Simulation summary

With transition-state theory on r2SCAN+rVV10, we obtain for the reaction Ru(C6H6)(chd) → Ru(C6H6)* + chd (Ru(C6H6)(chd) = (benzene)(1,3-cyclohexadiene)ruthenium) at a full inhibitor layer of acetic acid (bound by AcOH + OH* → C2H3O2* + H2O; 3.4 per nm²), less one molecule per cell, on a-SiO2 with an OH site density of 4.1 sites/nm² (1.45 nm² cell, gas at 10 Pa) (remark: not checked against measurements; from a constrained structure, not a true saddle; one patch of a glass that a learned potential made; the constraint may raise the top; the slab has a lower form; the true top may be higher; with estimated vibrations) a log10 of the net rate per site in s⁻¹ at 150 °C, ignoring competing reactions of -29.3, a log10 of the net rate per site in s⁻¹ at 250 °C, ignoring competing reactions of -23.9 and a log10 of the net rate per site in s⁻¹ at 350 °C, ignoring competing reactions of -20.3.
Calculations on the reaction Ti(NMe2)4 → C8H23N4Ti* + H* (by C-H scission; Ti(NMe2)4 = tetrakis(dimethylamido)titanium) at a full inhibitor layer of acetic acid (bound by AcOH → C2H3O2* + ½ H2; 7.6 per nm²) on bare Ru(0001) slab (1.57 nm² cell, gas at 10 Pa) with transition-state theory on r2SCAN+rVV10 (remark: not checked against measurements; from a constrained structure, not a true saddle; the final products' energy is unknown; the inhibitors move aside, over an unknown barrier; with estimated vibrations) yield a log10 of the net rate per site in s⁻¹ at 150 °C, ignoring competing reactions of -45.3, a log10 of the net rate per site in s⁻¹ at 250 °C, ignoring competing reactions of -38.0 and a log10 of the net rate per site in s⁻¹ at 350 °C, ignoring competing reactions of -32.9.
With transition-state theory on optB88-vdW//r2SCAN+rVV10, we obtain for the reaction Mo(CO)6 → Mo(CO)5* + CO at a full inhibitor layer of 1,2,4-triazole (bound by triazole + OH* → C2H2N3* + H2O; 2.7 per nm²) on a-Al2O3 with an OH site density of 7.2 sites/nm² (1.11 nm² cell, gas at 10 Pa) (remark: not checked against measurements; one patch of a glass that a learned potential made; the slab has a lower form; with estimated vibrations) a log10 of the net rate per site in s⁻¹ at 150 °C, ignoring competing reactions of -7.4, a log10 of the net rate per site in s⁻¹ at 250 °C, ignoring competing reactions of -6.1 and a log10 of the net rate per site in s⁻¹ at 350 °C, ignoring competing reactions of -5.2.
With transition-state theory on optB88-vdW//r2SCAN+rVV10, we obtain for the reaction [C2H5O]* + Mo(CO)6 → [C2H5O]Mo(CO)5* + CO at a full inhibitor layer of ethanol (bound by EtOH → C2H5O* + ½ H2; 6.7 per nm²), less one molecule per cell, on bare W(110) slab (1.48 nm² cell, gas at 10 Pa) (remark: not checked against measurements; from a constrained structure, not a true saddle; the final products' energy is unknown; the reference layer relaxed to a lower form; with estimated vibrations) a log10 of the net rate per site in s⁻¹ at 150 °C, ignoring competing reactions of -46.9, a log10 of the net rate per site in s⁻¹ at 250 °C, ignoring competing reactions of -38.4 and a log10 of the net rate per site in s⁻¹ at 350 °C, ignoring competing reactions of -32.6.
With transition-state theory on r2SCAN+rVV10, we obtain for the reaction [C5H7O2]* + Mo(PhEt)2 → [C5H7O2]Mo(PhEt)* + PhEt (Mo(PhEt)2 = bis(ethylbenzene)molybdenum) at a full inhibitor layer of acetylacetone (enol) (bound by Hacac → C5H7O2* + ½ H2; 3.3 per nm²), less one molecule per cell, on bare Mo(110) slab (1.54 nm² cell, gas at 10 Pa) (remark: not checked against measurements; a spectator ligand has slipped on or left its metal; an upper limit; assumes that the by-product leaves freely; from a constrained structure, not a true saddle; the final products' energy is unknown; with estimated vibrations) a log10 of the net rate per site in s⁻¹ at 150 °C, ignoring competing reactions of -13.6, a log10 of the net rate per site in s⁻¹ at 250 °C, ignoring competing reactions of -11.4 and a log10 of the net rate per site in s⁻¹ at 350 °C, ignoring competing reactions of -9.9.
With transition-state theory on optB88-vdW//r2SCAN+rVV10, we obtain for the reaction Ru(tmm)(CO)3 → Ru(tmm)(CO)2* + CO (Ru(tmm)(CO)3 = tricarbonyl(trimethylenemethane)ruthenium) at a full inhibitor layer of butanal (bound by butanal + H* → C4H9O*; 3.0 per nm²), less one molecule per cell, on hydroxylated monoclinic ZrO2(-111), with 4.5 bridging OH per nm² (1.33 nm² cell, gas at 10 Pa) (remark: not checked against measurements; with estimated vibrations) a log10 of the net rate per site in s⁻¹ at 150 °C, ignoring competing reactions of -10.2, a log10 of the net rate per site in s⁻¹ at 250 °C, ignoring competing reactions of -8.5 and a log10 of the net rate per site in s⁻¹ at 350 °C, ignoring competing reactions of -7.3.
Calculations on the reaction Hacac → acac* + H* (by O-H scission; Hacac = acetylacetone (enol)) on non-crystalline RuO2 skin on Ru(0001) carrying 3.8 OH groups per nm² (native oxide of ruthenium, modelled) (1.57 nm² cell, gas at 10 Pa) with transition-state theory on optB88-vdW//r2SCAN+rVV10 (remark: r2SCAN+rVV10 missed its lab check on sticking probabilities; a lower path may exist; its electronic state is in doubt; one patch of a glass that a learned potential made; the product can fall back, so it assumes a further step that takes 1 s) yield a log10 of the net rate per site in s⁻¹ at 150 °C, ignoring competing reactions of -1.9, a log10 of the net rate per site in s⁻¹ at 250 °C, ignoring competing reactions of -4.4, a log10 of the net rate per site in s⁻¹ at 350 °C, ignoring competing reactions of -6.1 and a log10 of the net rate per site in s⁻¹ at 450 °C, ignoring competing reactions of -7.3.
Calculations on the reaction N-H* + Hf(NMe2)4 → N-Hf(NMe2)3* + HNMe2 (Hf(NMe2)4 = tetrakis(dimethylamido)hafnium) at a full inhibitor layer of HCOOH (bound by HCOOH + NH2* → CHO2* + NH3; 4.3 per nm²), less one molecule per cell, on amorphous Si3N4, surface groups: 4.3 NH2/nm² + 4.3 NH/nm² (1.16 nm² cell, gas at 10 Pa) with transition-state theory on r2SCAN+rVV10 (remark: not checked against measurements; an unconfirmed saddle; its edge-sharing tetrahedra may be unusually reactive; one patch of a glass that a learned potential made; other bonds change too; the separated products may be too high; the slab has a lower form; with estimated vibrations) yield a log10 of the net rate per site in s⁻¹ at 150 °C, ignoring competing reactions of -0.1, a log10 of the net rate per site in s⁻¹ at 250 °C, ignoring competing reactions of -1.2 and a log10 of the net rate per site in s⁻¹ at 350 °C, ignoring competing reactions of -1.9.
With transition-state theory on r2SCAN+rVV10, we obtain for the reaction O-H* + HfCp2Me2 → O-Hf(C5H5)Me2* + CpH (HfCp2Me2 = bis(cyclopentadienyl)dimethylhafnium) at a full inhibitor layer of acetylacetone (enol) (bound by Hacac + OH* → C5H7O2* + H2O; 3.3 per nm²), less one molecule per cell, on a-HfO2 with an OH site density of 6.7 sites/nm² (1.19 nm² cell, gas at 10 Pa) (remark: not checked against measurements; from a constrained structure, not a true saddle; one patch of a glass that a learned potential made; the final products' energy is unknown; with estimated vibrations) a log10 of the net rate per site in s⁻¹ at 150 °C, ignoring competing reactions of -45.2, a log10 of the net rate per site in s⁻¹ at 250 °C, ignoring competing reactions of -37.1 and a log10 of the net rate per site in s⁻¹ at 350 °C, ignoring competing reactions of -31.5.
Calculations on the reaction Ru(dmbd)(CO)3 → Ru(dmbd)(CO)2* + CO (Ru(dmbd)(CO)3 = tricarbonyl(2,3-dimethylbutadiene)ruthenium) on amorphous MoO3 with an OH density of 4.1 nm⁻², as a model of native Mo oxide (1.46 nm² cell, gas at 10 Pa) with transition-state theory on HSE06-D3(BJ)//r2SCAN+rVV10 (remark: r2SCAN+rVV10 missed its lab check on sticking probabilities; an approximate top, which may be no true saddle; an electron probably moves on adsorption; its electronic state is in doubt; one patch of a glass that a learned potential made) yield a log10 of the net rate per site in s⁻¹ at 150 °C, ignoring competing reactions of -5.5, a log10 of the net rate per site in s⁻¹ at 250 °C, ignoring competing reactions of -4.7, a log10 of the net rate per site in s⁻¹ at 350 °C, ignoring competing reactions of -4.2 and a log10 of the net rate per site in s⁻¹ at 450 °C, ignoring competing reactions of -3.7.
Calculations on the reaction O-H* + MoO2Cl2 → O-MoO2Cl* + HCl at a full inhibitor layer of bis(dimethylamino)dimethylsilane (bound by SiMe2(NMe2)2 + H* → SiC4H12N* + C2H7N; 2.0 per nm²), less one molecule per cell, on a-TiO2 with an OH site density of 4.1 sites/nm² (1.46 nm² cell, gas at 10 Pa) with transition-state theory on r2SCAN+rVV10 (remark: not checked against measurements; one patch of a glass that a learned potential made; with estimated vibrations) yield a log10 of the net rate per site in s⁻¹ at 250 °C, ignoring competing reactions of 1.9, a log10 of the net rate per site in s⁻¹ at 400 °C, ignoring competing reactions of 1.4 and a log10 of the net rate per site in s⁻¹ at 550 °C, ignoring competing reactions of 1.1.
With transition-state theory on optB88-vdW//r2SCAN+rVV10, we obtain for the reaction [C2H3O2]* + RuCp2 → C5H5* + [C2H3O2]Ru(C5H5)* (RuCp2 = bis(cyclopentadienyl)ruthenium) at a full inhibitor layer of acetic acid (bound by AcOH → C2H3O2* + ½ H2; 5.6 per nm²) on clean TiN(100) surface (1.78 nm² cell, gas at 10 Pa) (remark: not checked against measurements; from a constrained structure, not a true saddle; the final products' energy is unknown; with estimated vibrations) a log10 of the net rate per site in s⁻¹ at 150 °C, ignoring competing reactions of -39.9, a log10 of the net rate per site in s⁻¹ at 250 °C, ignoring competing reactions of -32.2 and a log10 of the net rate per site in s⁻¹ at 350 °C, ignoring competing reactions of -27.0.
Calculations on the reaction Hf(NMe2)4 → Hf(NMe2)3* + NMe2* (Hf(NMe2)4 = tetrakis(dimethylamido)hafnium) at a full inhibitor layer of HCOOH (bound by HCOOH → CHO2* + ½ H2; 6.7 per nm²) on bare Cu(111) slab (1.48 nm² cell, gas at 10 Pa) with transition-state theory on rev-vdW-DF2//r2SCAN+rVV10 (remark: not checked against measurements; a lower path may exist; the inhibitors move aside, over an unknown barrier; the product can fall back, so it assumes a further step that takes 1 s; with estimated vibrations) yield a log10 of the net rate per site in s⁻¹ at 150 °C, ignoring competing reactions of -7.4, a log10 of the net rate per site in s⁻¹ at 250 °C, ignoring competing reactions of -9.5 and a log10 of the net rate per site in s⁻¹ at 350 °C, ignoring competing reactions of -10.9.
Calculations on the reaction C5H7O2* + H2 → Hacac + H* at a full inhibitor layer of acetylacetone (enol) (bound by Hacac + OH* → C5H7O2* + H2O; 3.1 per nm²) on a-Ta2O5 with an OH site density of 4.7 sites/nm² (1.27 nm² cell, gas at 10 Pa) with transition-state theory on HSE06-D3(BJ)//r2SCAN+rVV10 (remark: r2SCAN+rVV10 missed its lab check on layers' densities and losses; one patch of a glass that a learned potential made; the loss may only thin the layer; the slab has a lower form) yield a log10 of the net rate per site in s⁻¹ at 150 °C, ignoring competing reactions of -15.2, a log10 of the net rate per site in s⁻¹ at 250 °C, ignoring competing reactions of -10.6, a log10 of the net rate per site in s⁻¹ at 350 °C, ignoring competing reactions of -7.5 and a log10 of the net rate per site in s⁻¹ at 450 °C, ignoring competing reactions of -5.3.